Q: What does r²SCAN give for a neutral Cu vacancy (site 1 of 5) in ScZrCu10 (space group Pmmm) (24-atom cell, from the pure elements)?
A: The energy of formation is 1.08 eV.

Q: What does vdW-DF give for the neutral point defect Rb_i in RbTlClBr (space group P4/mmm) (32-atom supercell, elemental reference states) (remark: doubtful: it includes the strain energy of another functional's geometry)?
A: The energy of formation is 1.19 eV.